ZnO(101̄0) (wurtzite, clean surface), In atom (in C2H6In; bonded to 2 C, and to 2 O of the surface) of the adsorbed product of the step InMe3 → InMe2* + Me*, adsorbed at a surface density of 0.75 × 10¹⁴ per cm² / PBEsol ΔSCF on r2SCAN+rVV10 geometries (remark: not checked against measurements; the product may have lower forms) / binding-energy shift ΔE_B of the In 3d5/2 peak from In with 3 C neighbours in trimethylindium vapour -0.62 eV